Computed values

With DFT-r2SCAN, we obtain for a regular Si-Si bond with added F near the interface of SiO2 on relaxed Si0.25Ge0.75(001) (z = 0.7 Å into Si0.25Ge0.75, with z = 0 at interface 2) (remark: one site in one model; shallow levels aren't counted; the passivant doesn't stay bonded at the defect; the defect moves or rebonds away from this site) a q (E_VBM ≤ E_F ≤ E_CBM, Si0.25Ge0.75) of -1 e.